crystal; space group; case; functional; remark; result
orthorhombic In2 Pd1 Sr1; No. 63; structure optimized with r2SCAN, axes chosen so that b > c > a; r2SCAN meta-GGA; -; ballistic conductance per area (across the (111) plane) 0.402 ×10¹⁵ S/m²
the gas-phase ion-pair formation e⁻ + APTES → CH3CH2OSi(CH2CH2CH2)(OCH2CH3)2⁺ (rearranged) + NH2⁻ + e⁻; -; parent molecule: (3-aminopropyl)triethoxysilane; r²SCAN-D4//ωB97X-D3(BJ); not checked against measurements; thermochemical threshold energy at 0 K 8.47 eV
solid In(C7H13N2)(Me)2 (C7H13N2 has SMILES CN=C(C)C=C(C)[N-]C); -; molecular crystal, space group P21212, hypothetical packing copied from the Al analogue; PBE0-D4//rev-vdW-DF2; "the same calculation in rev-vdW-DF2 missed its lab check on differences between like compounds; melting and decomposition are ignored; this method overstates metal-organics' vapor pressures, on average over tenfold; the real compound may be bridged, and far less volatile; a very soft mode may overstate the entropy and pressure"; "log10 of the vapor pressure in Pa (25 °C) 1.4; log10 of the vapor pressure in Pa (75 °C) 3.6; log10 of the vapor pressure in Pa (125 °C) 5.1; sublimation temperature at a vapor pressure of 1 Torr 313 K"
clean copper (111) versus OH-terminated amorphous SiO₂ (4.1 OH/nm²); -; "initial uptake of HfI4 after the inhibitor acetic acid (100 Pa; a layer with a one-molecule gap in each cell wherever it stays), partial pressure of the precursor: 10 Pa"; transition-state theory on rev-vdW-DF2//r²SCAN+rVV10 (no better than guessing on published processes); "this method missed its lab check on sticking probabilities; first steps on ideal surfaces, not a film's selectivity; one patch of a glass that a learned potential made; the reference surface relaxed to a lower form; the slab has a lower form; this approach missed its lab check on selectivity; uptake on Cu(111) is rough; uptake on SiO2 may be too high"; log10 of the uptake rate on Cu(111) over that on SiO2 (150 °C) -8.2
monoclinic Ga1 In1 O4 Zn1; No. 10; chromium dopant on a gallium site (Cr_{Ga}), ordered-cation model, N↑ − N↓ equivalent to 2 μB at q = +1 and 3 μB at q = 0; r2SCAN meta-GGA; such energies were too low in their lab check; "vertical photoionization energy (electron release from charge 0) 1.46 eV; vertical emission energy if radiative (hole capture at charge 0) 0.34 eV"
pair of neutral Ne and Hf atoms in vacuum; -; zero of energy at infinitely separated atoms, lowest electronic state obtained; scalar-relativistic ωB97M-V; "not checked against measurements; lacks spin-orbit coupling, which matters here"; "interaction energy (0.8 Å apart) 191.8 eV; interaction energy (0.9 Å apart) 118.7 eV; interaction energy (1 Å apart) 76.07 eV; interaction energy (1.1 Å apart) 49.42 eV; interaction energy (1.2 Å apart) 32.11 eV; interaction energy (1.3 Å apart) 20.79 eV"
BCl₂(ads) → BCl(ads) + Cl(ads) on the Ru(0001) surface; -; -; harmonic transition-state theory on r²SCAN+rVV10//rev-vdW-DF2; the same calculation in rev-vdW-DF2 missed its lab check on barriers; "log10 of the forward rate constant in s⁻¹ (200 °C) 12.2; log10 of the forward rate constant in s⁻¹ (300 °C) 12.2; log10 of the forward rate constant in s⁻¹ (400 °C) 12.3; log10 of the backward rate constant in s⁻¹ (300 °C, per site at unit coverages) 2.6"
monoclinic HfO₂(1̄11) with hydroxyl coverages of 2.3 OH/nm² (terminal) and 2.3 OH/nm² (bridging); -; "reaction O-H* + O-ZnEt* → (O)2Zn* + C2H6 (later ligand exchange; following O-H* + ZnEt2 → O-ZnEt* + C2H6; the grafted Zn is bonded to one O and one OH of the surface), 1.31 nm² surface cell"; transition-state theory on r²SCAN+rVV10; this method missed its lab check on barriers; "log10 of the rate constant of crossing the barrier in s⁻¹ (100 °C) -9.2; log10 of the rate constant of crossing the barrier in s⁻¹ (200 °C) -4.6; log10 of the rate constant of crossing the barrier in s⁻¹ (300 °C) -1.6; log10 of the rate constant of crossing the barrier in s⁻¹ (400 °C) 0.4"
gas-phase reaction W(NtBu)2(OH)2 → W(NtBu)2(OH) + OH; -; -; ωB97M-V//PBE0-D3(BJ); not checked against measurements; "bond dissociation enthalpy at 298 K 463.1 kJ/mol; Gibbs energy of reaction at 298 K and 1 bar 410 kJ/mol; Gibbs energy of reaction at 500 K and 1 bar 375 kJ/mol; Gibbs energy of reaction at 700 K and 1 bar 340 kJ/mol"
clean Cu(111); -; "reaction [C5H4N]* + HfCl4 → Cl* + [C5H4N]HfCl3* at a full inhibitor layer of pyridine (bound by pyridine → C5H4N* + ½ H2; 4.7 per nm²), less one molecule per cell,, 1.48 nm² supercell"; r²SCAN+rVV10; "not checked against measurements; from a constrained structure, not a true saddle"; "transition-state energy (relative to the separated reactants) 0.49 eV; activation barrier (from the adsorbed state) 1.22 eV"
orthorhombic Au1 Ca1; No. 63; structure optimized with r2SCAN, axes chosen so that b > c > a; r2SCAN meta-GGA; -; mean Fermi velocity 6.79 ×10⁵ m/s
amorphous In-Ga-Zn oxide (In:Ga:Zn = 1:1:2); -; Zn atom (bonded to 4 O at 1.87 to 2.12 Å), defect-free, quenched sample 6; LAK on r²SCAN geometries; "such values missed their lab check; a learned potential made the glass"; quadrupole coupling C_Q of ⁶⁷Zn 26.4 MHz